DFT results

PBEsol run on Al6PAs5 in P3m1, no. 156 finished: effective mass of electrons = 0.32 mₑ
PBE run on Zn3InAlO6 in R3m, no. 160, ε_[11-20] = -0.75%, uniaxial finished: effective mass of electrons = 0.23 mₑ
PBEsol run on CdCO3 in Pnma, on the lattice of SrCO3 finished: effective mass of electrons = 0.59 mₑ
PBE run on PbAl2TiO6 in I-42m, at 15 GPa (remark: doubtful) finished: effective mass of electrons = 1.38 mₑ
mBJ run on Cd5S2Se2Te in I-4m2 finished: effective mass of electrons = 0.19 mₑ
LDA run on TaNbO5 in Pm, no. 6, ε_[001] = -1%, uniaxial (remark: doubtful) finished: effective mass of electrons = 0.59 mₑ
PBE run on GaAl4P3As2 in Imm2, no. 44, +2% equibiaxial strain in (001) finished: effective mass of electrons = 0.38 mₑ
r2SCAN run on SnGeO2 in Cm finished: effective mass of electrons = 0.35 mₑ
r2SCAN run on BaCaZr2O6 in Fm-3m finished: effective mass of electrons = 0.52 mₑ
r2SCAN run on Sn3Si2GeO12 in P2, no. 3, at p = 2.5 GPa finished: effective mass of electrons = 0.40 mₑ
RPBE run on In2Ga2AlN5 in R3m, no. 160 finished: effective mass of electrons = 0.11 mₑ
RPBE run on InGaZnO4 in R3m finished: effective mass of electrons = 0.19 mₑ; vs experiment: InGaZnO4 (amorphous): electron mass = 0.34 m_e
PBE run on zincblende CdS in F-43m, no. 216 (remark: doubtful) finished: effective mass of electrons = 0.12 mₑ; vs experiment: CdS (phase not stated): electron mass = 0.2 m_e (isotropic)
r2SCAN run on Li2BiNbO6 in R3, no. 146 finished: effective mass of electrons = 0.69 mₑ
mBJ run on Pb3ZrTi2O9 in Cmmm, no. 65 (remark: doubtful) finished: effective mass of electrons = 0.91 mₑ
r2SCAN+D4 run on CsCaH3 in Pm-3m, no. 221 finished: effective mass of electrons = 0.47 mₑ